{"formula": "a 6-atom Fe cluster on bare MgO(100)", "case": "lowest form found, unreacted with the surface", "xc": "HSE06+D3(BJ)//r2SCAN+rVV10", "remark": "the same calculation in r2SCAN+rVV10 missed its lab check; a larger cell may hold a lower, longer shape", "fragmentation energy into adsorbed clusters of 4 and 2 atoms [eV]": 2.14}
{"formula": "cluster of 6 iridium atoms on the (101) face of α-cristobalite SiO2 bearing 4.9 NH2 groups per square nanometer", "case": "lowest-lying isomer found, unreacted with the support", "xc": "rev-vdW-DF2", "remark": "the same calculation in r2SCAN+rVV10 missed its lab check; may include a change of the surface itself; includes a change of depth between the clusters; rests on an intact structure that is metastable against reacting with the surface; the program warned about an electronic state; the surface is metastable, as it has a lower form", "fragmentation energy into adsorbed clusters of 4 and 2 atoms [eV]": 3.62}